Ni diffusing along the (10-12)[1-210] STGB of hcp Ru by DFT-PBEsol (remark: the same calculation in r2SCAN missed its lab check; may depend on the cell's width) -> Ni interstitial(cy) migration barrier along [10-1-1] 2.62 eV